Crystal & System & Functional & Remark & Bond length d(Si-Si) [Å] & Length of the shortest silicon–germanium bond [Å] & Longest Si-Ge bond distance [Å] & Si(surface)-N(adsorbate) bond distance [Å] \\
\hline
bare Si0.5Ge0.5(100), with buckled dimers (p(2×2)) & surface Si atom (bonded to Si and 2 Ge, and to N of the adsorbate; 0.5 Å below the adsorbate-free surface's top heavy atom) beside reacted Sn(NMe2)4 (split into C6H18N3Sn (on Ge and Si) and C2H6N (on Si)), coverage 0.82 per nm² & r2SCAN+rVV10 & one random arrangement of the alloy; other products may be lower & 2.36 & 2.44 & 2.51 & 1.88 \\